First-principles data

formula	theory	remark	thermodynamic threshold (T = 0 K) [eV]
the gas-phase dissociative ionization e⁻ + PO(OH) → P(OH)⁺ + O + 2 e⁻	ωB97M-V//ωB97X-D3(BJ)	not checked against measurements	15.49